Task: estimate the RPBE result for the (010) surface plane of AsCu8 [Cmcm] (remark: on the Cu side of (010), nearest to Cu).
Answer: RPBE energy barrier for dissociative chemisorption of O2(g) 0.00 eV

Q: What does r2SCAN meta-GGA give for the (130) surface of Ca2Zn5Si [Cmcm]?
A: The work function is 3.50 eV.

Q: What does r²SCAN+U give for FeO10P2Ti2 [P21/c]?
A: The cell volume per atom is 11.7 Å³/atom.

Q: What does r2SCAN meta-GGA give for the (001) surface of NaIrB [Fmmm]?
A: The surface energy γ is 0.52 J/m2.